hexagonal Mg3Y3Pd2Au in P-62m, (10-10)-oriented surface, 12.9 Å film by mBEEF → calculated electronic band gap 0.00 eV
GdAl2Si2 in P-3m1 by PBEsol+U → electronic DOS in a window of about ±0.4 eV centered on the Fermi energy 0.314 states/eV per atom, spin polarization near the Fermi level 7.60 %, maximum local spin moment 6.927 μB
orthorhombic Ti2PtAl3 in Cmmm, (010)-oriented surface, 12.0 Å film by DFT-HSE06 → calculated electronic band gap 0.00 eV
monoclinic Sc4AsSbBi2 in P2/m, substitutional Te on the Sb site (Te_Sb), 1 in 4 by BEEF-vdW → electronic DOS in a window of about ±0.4 eV centered on the Fermi energy 0.285 states/eV per atom
cubic YScZnIn in F-43m, (110)-oriented surface, 7.5 Å film by DFT-r2SCAN → average nearest-neighbour interatomic distance 3.030 Å, slab thickness between the outermost nuclei 5.348 Å, minimum distance between any two atoms 2.973 Å
orthorhombic HfZr2N in Immm, neutral N vacancy (V_N), 36-atom cell, from the pure elements by DFT-PBEsol → formation energy E_f 4.55 eV
PdSn, film with its surfaces parallel to the (110) planes, about 10 Å thick, with Si for the outermost Sn by HISS → calculated electronic band gap 0.00 eV
monoclinic In7N3P3As in Cm, substitutional Zn on the In site (Zn_In) (site 3 of 7), 1 in 14 by r2SCAN+SOC (remark: doubtful: it includes the strain energy of another functional's geometry) → substitution energy E_sub 0.38 eV
cubic TiV2Ru in F-43m, neutral vanadium-on-Ru antisite defect, 32-atom cell by DFT-r2SCAN → electronic DOS in a window of about ±0.4 eV centered on the Fermi energy 1.194 states/eV per atom
cubic K3TeH in Pm-3m, neutral K vacancy (V_K), 40-atom cell, from the pure elements by DFT (LDA) (remark: doubtful: it includes the strain energy of another functional's geometry) → formation energy E_f 2.73 eV
tetragonal MoPtNi2 in I4/mmm, (100)-oriented surface, 3.7 Å film by DFT-HSE06 → electronic DOS in a window of about ±0.2 eV centered on the Fermi energy 0.714 states/eV per atom
delafossite CuInO2 in R-3m, Au substituting for Cu, 1 in 7 by DFT-r2SCAN → calculated largest E_g near the Fermi energy 0.604 eV, calculated HOMO-LUMO energy gap ΔE_HL 0.604 eV